{"compound": "orthorhombic Cr3Mo2O12", "space_group": "Pbcn", "method": "HSE06", "computed minimum direct energy gap [eV]": 3.21}
{"compound": "monoclinic YMgAlGeO6", "space_group": "C2/c", "method": "HSE06", "computed minimum direct energy gap [eV]": 5.48, "computed E_g (with SOC) [eV]": 5.48}